Simulation summary

1. methylated a-SiO2 slab modeling SiOCH, bearing 2.8 Si-CH3 groups and 1.4 OH groups per nm², reaction O-H* + AlEt3 → O-AlEt2* + C2H6 (AlEt3 = triethylaluminium), 1.45 nm² periodic slab, gas held at 10 Pa: transition-state theory on r2SCAN+rVV10 (remark: this method missed its lab check on sticking probabilities; one patch of a glass that a learned potential made; the slab may have a lower form) log10 of the net rate per site in s⁻¹ at 150 °C, ignoring competing reactions 4.4, log10 of the net rate per site in s⁻¹ at 250 °C, ignoring competing reactions 4.3, log10 of the net rate per site in s⁻¹ at 350 °C, ignoring competing reactions 4.1, log10 of the net rate per site in s⁻¹ at 450 °C, ignoring competing reactions 3.6